Calculated properties

* rhombohedral Sn$_{4}$AuNi$_{2}$ in R$\bar{3}$m: DFT-PBEsol (remark: not checked against measurements) resistivity–mean free path product for transport along a, constant-λ approximation 10.1 ×10⁻¹⁶ Ω m², ρ₀λ product along c (constant mean free path approximation) 21.3 ×10⁻¹⁶ Ω m², (ρ₀λ)_avg, average over transport directions, constant mean free path 12.3 ×10⁻¹⁶ Ω m²